{"compound": "β-Si₃N₄(0001) with surface group densities of 6.0 nm⁻² (OH) and 6.0 nm⁻² (NH)", "system": "reaction O-H* + HfCl4 → O-HfCl3* + HCl, 1.50 nm² supercell", "method": "r2SCAN+rVV10", "remark": "the slab has a lower form", "length of the new Hf-O bond in the product [Å]": 2.02}
{"compound": "amorphous In-Ga oxide (In:Ga = 1:1)", "system": "O atom (bonded to 2 In and 1 Ga; 3.44 Å from the defect) at interstitial H (charge -1; as H on metal; nearest metals In at 1.8 Å, Ga at 2.3 Å, Ga at 2.9 Å, In at 3.0 Å and Ga at 3.2 Å)", "method": "r2SCAN meta-GGA", "remark": "such values missed their lab check; a learned potential made the glass; usually not the lowest form at this charge", "quadrupole coupling C_Q of ¹⁷O [MHz]": 6.58, "field-gradient asymmetry η": 0.26}
{"compound": "Ru(PF₃)₄ adsorbed at the Ru/Si-terminated (110) face of CsCl-type RuSi", "method": "RPBE//rev-vdW-DF2", "remark": "the same calculation in rev-vdW-DF2 missed its lab check", "formation energy (against Ru(s), HF(g), PH3(g) and H2(g)) [eV]": -4.75}
{"compound": "three-Ga-backed N dangling-bond trap near the Al2O3-on-GaN(0001) interface", "system": "1.0 Å into the GaN from interface 2, the N face, (000-1), of GaN against Al2O3, total charge 0, reaction: N• + H2 → N-H + H", "method": "RPBE", "remark": "one path at one site in one model; not checked against measurements", "energy of the final state relative to the neutral dangling bond alone and H2 in the gas [eV]": 0.43, "reaction energy from separated reactants to separated products [eV]": 0.01}
{"compound": "Si–Si bond oxidation in Si(SiH₃)₂(OH)-SiH₃ (Si cluster model) by aqueous HO₂⁻", "system": "1 further explicit water, etchant at 1 mol/L, an alternative to the lowest path found, multistep oxidation", "method": "ωB97M-V/C-PCM//B3LYP-D4", "remark": "this method missed its lab check; the vibrations don't confirm a saddle; with so few waters the separated reactants lie too high, so the etchant seems too reactive", "Gibbs energy barrier at 25 °C (largest rise from the reactants or any minimum reached first) [kJ/mol]": 41.0}
{"compound": "borophosphosilicate glass with three B and two P to 14 Si (modelled as Si28B6P4O75)", "system": "reaction B-O + HF → B-F + H-O of one molecule with one B-O bond, at one 1.35 Å bond picked for a low product, with the attacked B bonded to 3 O, and the leaving O to 1 B and 1 Si at an angle of 134° to the bond, with the molecule beside it, before it reacts", "method": "r2SCAN+rVV10", "remark": "the glass is a bond-switching model", "distance from the attacked B to the leaving O [Å]": 1.35, "distance from the attacked B to the molecule's F [Å]": 2.96, "distance from the molecule's F to the transferred H [Å]": 0.95, "distance from the leaving O to the transferred H [Å]": 3.42}
{"compound": "Ni_2 on α-cristobalite SiO₂(101) with 4.9 F/nm²", "system": "best structure from the search, no reaction with the substrate", "method": "rev-vdW-DF2", "remark": "the same calculation in r2SCAN+rVV10 missed its lab check; an atom lies within the surface; includes the cost of raising sunken adatoms to the surface; rests on an intact structure that is metastable against reacting with the surface; the flat form isn't level", "binding energy per atom against isolated adatoms (positive if bound) [eV]": 0.46, "energy to detach one atom as an isolated adatom [eV]": 0.92}
{"compound": "the gas-phase reaction In(iPr-amd)3 + H2O → In(OH)(iPr-amd)2 + HiPr-amd", "system": "iPr-amd: N,N'-diisopropylacetamidinato", "method": "transition-state theory on ωB97M(2)//PBE0-D3(BJ)", "remark": "not checked against measurements; the saddle lies below the separated products; the barrier from the reactants' complex may be much higher", "log10 of the rate per molecule in s⁻¹ under 100 Pa of the co-reactant (200 °C)": 0.1, "log10 of the rate per molecule in s⁻¹ under 100 Pa of the co-reactant (300 °C)": 0.4, "log10 of the rate per molecule in s⁻¹ under 100 Pa of the co-reactant (400 °C)": 0.6}
{"compound": "Cu_Co in CoSi₂(110) (top surface layer, Co/Si-terminated)", "method": "rev-vdW-DF2", "remark": "this method missed its lab check on pure metals", "substitution energy (Cu taken from solid Cu, Co returned to ferromagnetic solid Co) [eV]": 0.61, "segregation energy (from the like site 3.8 Å deep, negative if this site is favored) [eV]": -0.81}
{"compound": "gaseous Nb(SH)5", "system": "name: pentakis(sulfanyl)niobium", "method": "B2GP-PLYP-D3(BJ)//ωB97X-D3(BJ)", "remark": "not checked against measurements", "vertical ionization energy [eV]": 8.96, "adiabatic ionization energy (the cation is rearranged) [eV]": 8.49, "vertical electron affinity [eV]": 1.99, "adiabatic electron affinity [eV]": 2.78, "anion vertical detachment energy [eV]": 3.17}
{"compound": "NbAl₃", "space_group": "I4/mmm", "system": "randomly distributed substitutional Al on Nb sites, D0_22 phase, defects on 48% of Nb sites, or 12.0 per 100 total sites, no lattice vibrations, isotropic average", "method": "r2SCAN + Kubo-Greenwood on PBEsol geometries", "remark": "not checked against measurements; unreliable and perhaps mostly an artifact, as the method gives even the perfect crystal a sizable resistivity; the host has few or slow carriers, so it may be off severalfold; a cell changed shape, which a film might not allow", "residual resistivity [μΩ cm]": 118, "residual resistivity per defect concentration [μΩ cm per % of sites]": 9.9}
{"compound": "pristine (100) facet of Cu", "system": "ordered monolayer of the thiol C10H5F17S (R-SH → RS* + ½ H2, R = 1H,1H,2H,2H-perfluorodecyl), packing density 2.25 molecules/nm², 1 per supercell", "method": "r2SCAN+rVV10 on rev-vdW-DF2 geometries", "remark": "not checked against measurements; without the metal adatoms that real thiolates bind", "reaction energy per molecule (from the uncoated surface and the gas, negative if favourable) [eV]": -2.57}
{"compound": "H/Si₀.₅Ge₀.₅(100)-(2×1) with two H per dimer, one on each atom", "system": "C atom (in C6H18HfN3; bonded to 3 H and N; one of 6 alike) of the adsorbed product of the step Si-H* + Hf(NMe2)4 → Si-Hf(NMe2)3* + HNMe2, surface concentration Γ = 0.82 nm⁻²", "method": "PBEsol ΔSCF on r2SCAN+rVV10 geometries", "remark": "its lab check passed, but had no case like this; one random arrangement of the alloy; the product may have lower forms", "core-level C 1s binding energy (from the vacuum level of the adsorbate-free surface, calibrated to one measured line) [eV]": 290.76}
{"compound": "SiClF₂ surface species on a Mo₅Si₃(110) slab with silicon termination", "method": "RPBE//rev-vdW-DF2", "remark": "the same calculation in rev-vdW-DF2 missed its lab check", "formation energy (against HF(g), SiH4(g), HCl(g) and H2(g)) [eV]": -3.18}
{"compound": "the gas-phase dissociation Co(SiH3)(CO)3 → Co(CO)3 + SiH3", "method": "r2SCAN-D4//ωB97X-D3(BJ)", "remark": "not checked against measurements; the double hybrid and the other functionals disagree", "bond dissociation energy at 0 K [eV]": 2.31}
{"compound": "HfO2", "system": "recoiling O atom, monoclinic baddeleyite structure, axes a < b < c, β = 99°, bonded to 4 Hf, 192-atom cell at 0 K, kicked along [0.17 -1 0.28], 30° from pointing at a bonded neighbour, on a line that passes 1.1 Å from the Hf atom 1.9 Å ahead, one trajectory after a recoil of 35.7 eV", "method": "r2SCAN molecular dynamics", "time of the highest potential energy [fs]": 93.5, "distance of the struck atom from its site (at the highest potential energy) [Å]": 2.12, "closest Hf-Hf approach in the cell [Å]": 2.85, "closest Hf-O approach in the cell [Å]": 1.36, "closest O-O approach in the cell [Å]": 1.23}